Calculated properties

| compound | space group | theory | result |
|---|---|---|---|
| YIr2O6 | No. 162 | DFT (r2SCAN) | magnetic moment 0.00 μB/atom |
| La4Zn3Ge | P4/mmm | DFT (r2SCAN) | real dielectric function ε_1(633 nm) -3.2; imaginary part of the dielectric function at 633 nm 22 |
| La2Rh4Sn3Bi | No. 115 | DFT (r2SCAN) | average Bader volume of La 22.9 Å³; average Bader volume of Rh 22.4 Å³; average Bader volume of Sn 21.2 Å³; average Bader volume of Bi 23.7 Å³ |
| SrTiSi2O7 | No. 63 | hybrid DFT (HSE06) | calculated lowest direct bandgap 5.82 eV; bandgap calculated with spin–orbit coupling (SOC) 5.75 eV |
| Na3Ag2HP4O14 | No. 2 | DFT (r2SCAN) | effective mass of holes in the [110] direction 8.7 m_e |
| MgCu5Au7 | No. 44 | DFT (r2SCAN) | principal component of the electric field gradient at the magnesium site -0.70 ×10²¹ V/m²; asymmetry parameter of the electric field gradient at Mg 0.33; absolute value of eQV_zz/h at the magnesium nucleus 3.38 MHz; highest pure quadrupole resonance frequency of magnesium 0.992 MHz |
| GdHIBr | P63mc | r2SCAN+rVV10 shifted to the HSE06 gap | n_∞ 2.14; optical dielectric constant 4.59; refractive index at 589 nm 2.21; static electronic birefringence 0.045; birefringence at 589 nm 0.055; Abbe coefficient 25 |
| Ca2Sb2O6(O2) | P-1 | DFT (r2SCAN) | electron DOS mass m_de 1.5 m_e; CB effective density of states at 300 K 4.5e+19 per cm³; energy difference between the first and second conduction bands 1.40 eV; hole eff. mass 11 m_e; density of states effective mass of holes 16 m_e; N_v at 300 K 1.6e+21 per cm³ |